HfSn2GeO8 in Cmm2
functional: DSH
calculated band gap Eg: 4.9 eV

orthorhombic FeSe2, under biaxial strain of +1% in the (010) plane
functional: DFT-PBEsol
calculated band gap Eg: 0.3 eV
experimental value: unstrained FeSe2 (Pnnm): band gap 0.9 eV

wurtzite AlAs in P63mc, at 3 GPa
functional: HSE03
calculated band gap Eg: 2.2 eV
experimental value: AlAs (F-43m) at ambient pressure: band gap 2.16 eV (298 K)

trigonal Hg3Zn3SeTe5 in P3m1, trigonal, at a pressure of 1.5 GPa
functional: hybrid DFT (HSE06)
calculated band gap Eg: 0.4 eV

trigonal BaZrAs2O8 in P-3m1, trigonal
functional: DFT-PBEsol
calculated band gap Eg: 3.7 eV

monoclinic MgLa2TiO6 in C2/m, monoclinic
functional: hybrid DFT (HSE06)
calculated band gap Eg: 5.0 eV

trigonal Ga2NAs in P3m1, trigonal, under biaxial strain of +0.5% in the (0001) plane
functional: hybrid DFT (HSE06)
calculated band gap Eg: 0.0 eV

tetragonal YTiIr2 in P4/mmm, tetragonal
functional: hybrid DFT (HSE06)
calculated band gap Eg: 0.0 eV

RhPtNiAl3 in P3m1, -4.5% biaxial strain in the (0001) plane, other dimensions held
functional: hybrid DFT (HSE06)
calculated band gap Eg: 0.0 eV

YMnFeGe2 in I-4m2
functional: TM
calculated band gap Eg: 0.0 eV

Be2SSe in I-42d, +1.6% uniaxial strain along [100], other dimensions held
functional: hybrid DFT (HSE06)
calculated band gap Eg: 3.7 eV

triclinic Na3InI2Cl4 in P-1, triclinic, under biaxial strain of +3% in the (001) plane
functional: hybrid DFT (HSE06)
calculated band gap Eg: 3.1 eV